First-principles data

## Bi3AlMo2O12 in C2/c
HSE06 hybrid DFT results
computed band gap: 3.79 eV

## SrZn2Ti2O7 in Imm2
HSE06 hybrid DFT results
computed band gap: 4.17 eV

## FrAmPo2 in R-3m
HSE06 hybrid DFT results
computed band gap: 0.00 eV

## Cs6PbS4 in P6_3mc
HSE06 hybrid DFT results
computed band gap: 2.51 eV

## CsNaAgCl3 in P2_1/m
r2SCAN+rVV10 results
computed band gap: 3.13 eV

## Sr3Y2UN6 in C2/m
HSE06 hybrid DFT results
computed band gap: 2.36 eV

## Ba4Cu3SnO9 in Pm-3n
HSE06 hybrid DFT results
computed band gap: 2.32 eV

## Sr5Si2N6 in C2/m
HSE06 hybrid DFT results
computed band gap: 3.00 eV

## AgCoF3 in R-3c
GW (G0W0@r2SCAN) results
computed band gap: 3.27 eV

## RbV2MoO8 in P-1
HSE06 hybrid DFT results
computed band gap: 1.35 eV

## BiInO3 (bismuth indate) in Pcca
HSE06 hybrid DFT results
computed band gap: 2.55 eV

## Sc3Ru3AsP2 in P-62m
HSE06 hybrid DFT results
computed band gap: 0.00 eV